First-principles data

Pt3Zn4 in R-3m by r²SCAN → E_f -0.52 eV per atom
K6Br5Cl in C2/m, #12 by r2SCAN+rVV10 → average Bader charge of K 0.84 e, average Bader charge of Br -0.84 e, average Bader charge of Cl -0.86 e
Rh2NiS4 in Imma, #74 by r²SCAN → imaginary dielectric function ε_2 (interband only) at 3 eV 14, imaginary dielectric function ε_2 (interband only) at 5 eV 5.6
Bi2SrO4 in I41, #80 by r²SCAN → n(Bi 6s) per atom summed over filled states 1.6, DOS-weighted average of E − E_VBM over occupied Bi 6s states -8.37 eV, n(Bi 6p) per atom summed over filled states 1.5, DOS-weighted average of E − E_VBM over occupied Bi 6p states -3.43 eV, n(O 2p) per atom summed over filled states 5.1, DOS-weighted average of E − E_VBM over occupied O 2p states -2.28 eV
AgIr3Sr2Ge4 in P-4m2, #115 by r²SCAN → n(Ge 4p) per atom summed over filled states 3.0, occupied Ge 4p band center relative to the Fermi level -3.57 eV
La4SrSe5 in I4/mmm, #139 by r2SCAN+rVV10 → average atomic basin volume of strontium from Bader analysis 18.7 Å3, average atomic basin volume of lanthanum from Bader analysis 23.7 Å3, average atomic basin volume of selenium from Bader analysis 34.1 Å3
AlZnCuNb in Pmmm, #47 by r²SCAN → color coordinate L* 70, CIELAB a* 0.00, CIELAB b* (+ yellow, − blue) -2, CIE 1976 a,b chroma 2
LuAg(CO3)2 in C2/c by r²SCAN → valence-band separation E_v1 − E_v2 0.00 eV
Co3K4F12 in C2/m, #12 by r2SCAN+U → electron density-of-states effective mass 14 m₀, 300 K effective density of conduction-band states N_C 1.3e+21 cm^-3, E(next same-spin CB) − E(lowest CB) 0.00 eV, separation between the spin-up and spin-down conduction band minima 2.53 eV, effective hole mass 35 m₀, effective hole mass for density of states calculations 14 m₀
La4Sr in I4/mmm, #139 by r²SCAN → slope of ln(magnetic moment) vs. ln(volume) 1.25, bulk modulus −V(∂P/∂V) 20.5 GPa
PaSr2Cs3Te6 in C2/m, #12 by r2SCAN+rVV10 → average Bader charge of Cs 0.76 e, average Bader charge of Sr 1.48 e, average Bader charge of Pa 1.97 e, average Bader charge of Te -1.20 e
C17H18N2O in P21 by r2SCAN+rVV10 → electron band mass 5.00 m₀
CoZnAs in P4/nmm by r²SCAN (remark: metallic, and in good metals electrons carry most of the heat) → K/G 1.86, longitudinal sound velocity v_L 5.16 km/s, transverse elastic wave velocity v_t 2.89 km/s, Debye sound velocity v_D 3.21 km/s, T_D 396 K, minimum lattice thermal conductivity 1.0 W/(m·K)
C6H9N15O4 in P-1, #2 by r2SCAN + SOC → valence-band spin splitting Δ_v 0.00 meV, VB spin-splitting coefficient α 0.00 eV Å, spin-splitting energy ΔE (CB) 0.00 meV, spin-splitting parameter α of the conduction band 0.00 eV Å
BeGdKSe3 in Cmcm, #63 by r2SCAN+rVV10 → Gd quadrupolar coupling constant C_Q (absolute value) 257 MHz, maximum gadolinium nuclear quadrupole resonance (NQR) frequency 130 MHz, beryllium electric field gradient (V_zz) -0.39 ×10²¹ V/m², Be-site field-gradient asymmetry parameter 0.48, Be quadrupolar coupling constant C_Q (absolute value) 0.494 MHz, maximum beryllium nuclear quadrupole resonance (NQR) frequency 0.256 MHz
AuCuS4 in P2/c, #13 by r²SCAN → average atomic basin volume of copper from Bader analysis 13.1 Å3, average atomic basin volume of gold from Bader analysis 20.6 Å3, average atomic basin volume of sulfur from Bader analysis 20.1 Å3
PrPt in Pnma by r²SCAN → stiffness matrix element C11 122 GPa, stiffness matrix element C12 84.0 GPa, stiffness matrix element C13 70.6 GPa, stiffness matrix element C22 133 GPa, stiffness matrix element C23 88.5 GPa, stiffness matrix element C33 146 GPa
CaMgF4 in Cmc21 by r2SCAN shifted to the HSE06 gap → photon energy at which the direct absorption coefficient reaches 1 μm⁻¹ 9.15 eV, computed offset of the absorption onset above the band gap 0.08 eV, photon energy at which the direct absorption coefficient reaches 10 μm⁻¹ 9.75 eV, direct optical absorption coefficient α at λ = 589 nm 0.00 per μm, photovoltaic efficiency limit of a 0.5 μm film from direct optical transitions 0.0 %
In4Au4Ba in P42/nmc, #137 by r²SCAN → color coordinate L* 85, CIELAB a* -2, CIELAB b* (+ yellow, − blue) 1, CIE 1976 a,b chroma 2
Al20Cr2Ca in Fd-3m, #227 by r²SCAN → average Bader charge of Ca 1.25 e, average Bader charge of Cr -1.50 e, average Bader charge of Al 0.09 e
BiGa3Pd4Sr2 in P-4m2, #115 by r²SCAN → reflectance at a wavelength of 450 nm 51 %, reflectance at a wavelength of 550 nm 66 %, reflectance at a wavelength of 633 nm 74 %, reflectance at a wavelength of 650 nm 74 %
Ba3Se2Br2 in C2/m, #12 by r2SCAN+rVV10 → E_f -2.36 eV per atom
MoMnMg2O6 in P1, #1 by r2SCAN+U → E_above_hull 50 meV per atom, mass per unit volume 4.67 g cm⁻³
RuCrTi2 in P4/mmm, #123 by r²SCAN → Ti-3d N(E_F) per eV per Ti atom 0.79, Cr-3d N(E_F) per eV per Cr atom 1.32, Ru-4d N(E_F) per eV per Ru atom 0.23
Ru2Ga2Cu3CaO12 in C2/m, #12 by r2SCAN + SOC → local orbital moment on Ru with [1 0 −0.04] as the spin quantisation axis -0.004 μ_B, local orbital moment on Ru with [0.51 0 1] as the spin quantisation axis -0.008 μ_B
ZnPd3 in I4/mmm, #139 by r²SCAN → zinc electric field gradient (V_zz) 0.06 ×10²¹ V/m², Zn-site field-gradient asymmetry parameter 0.00, Zn quadrupolar coupling constant C_Q (absolute value) 0.163 MHz, maximum zinc nuclear quadrupole resonance (NQR) frequency 0.049 MHz
TiTl2NaCl6 in P-1, #2 by r2SCAN+U+rVV10 → AFM ordering temperature (T_N) 1.0 K, mean-field transition temperature T_MF 1.3 K, paramagnetic Curie temperature θ_p -1.5 K, magnon band width 0.73 meV, spin-wave velocity along the fastest direction 0.58 km/s, lowest magnon propagation speed 0.34 km/s
Rh3Ni4 in C2/m, #12 by r²SCAN → stiffness matrix element C44 149 GPa, stiffness matrix element C55 92.5 GPa, stiffness matrix element C66 143 GPa, stiffness matrix element C15 -35.9 GPa, stiffness matrix element C25 0.5 GPa, stiffness matrix element C35 25.1 GPa
Ca5Cu2Zn in I4/mcm by r²SCAN → average atomic basin volume of calcium from Bader analysis 18.0 Å3, average atomic basin volume of copper from Bader analysis 36.6 Å3, average atomic basin volume of zinc from Bader analysis 58.5 Å3
LiSrIn2Br5 in Cmc21 by r2SCAN+rVV10 → average atomic basin volume of lithium from Bader analysis 3.9 Å3, average atomic basin volume of strontium from Bader analysis 19.3 Å3, average atomic basin volume of indium from Bader analysis 30.3 Å3, average atomic basin volume of bromine from Bader analysis 39.5 Å3
InPrBa3S6 in R-3c, #167 by r2SCAN+rVV10 shifted to the HSE06 gap → refractive index at 589 nm (E ⊥ c) 2.42, n_c(589 nm) 2.55
NiV3Nb2 in R-3m, #166 by r²SCAN → volume 14.5 Å^3/atom